First-principles data

MoO2(acac)2 adsorbed on Mo(111), acac: acetylacetonate by rev-vdW-DF2 (remark: some starts fell apart, so it may be short-lived) -> nearest-neighbor distance from adsorbate Mo to surface Mo 2.72 angstrom, d$_{min}$(C–Mo), adsorbate C to surface Mo 2.31 angstrom, d$_{min}$(H–Mo), adsorbate H to surface Mo 2.09 angstrom, d$_{min}$(O–Mo), adsorbate O to surface Mo 1.85 angstrom, longest carbon-hydrogen bond length in the adsorbate 1.16 angstrom, r$_{max}$(C–C), adsorbate-internal bonds 1.51 angstrom
Mo(NH$_2$)F$_5$ bound to the (001) face of β-Mo$_2$N terminated by both molybdenum and nitrogen by rev-vdW-DF2 -> nearest-neighbor distance from adsorbate Mo to surface Mo 3.12 angstrom, d$_{min}$(F–Mo), adsorbate F to surface Mo 2.03 angstrom, d$_{min}$(N–Mo), adsorbate N to surface Mo 2.16 angstrom, longest molybdenum-fluorine bond length in the adsorbate 2.13 angstrom, internal Mo-N bond length of the adsorbate 2.08 angstrom, internal N-H bond length of the adsorbate 1.03 angstrom